Computed values

Within SevenNet-0 (machine-learned potential), TiNbCoAl$_{3}$ (Amm2) (remark: doubtful: it relaxed to a cell whose proportions differ from the given one's by over 8%) is found to have a B$_{0}$ of 150 GPa.

MnCoPtNi (Pmm2) was studied in PET-OMat-S (machine-learned potential), where its B$_{0}$ equals 128 GPa.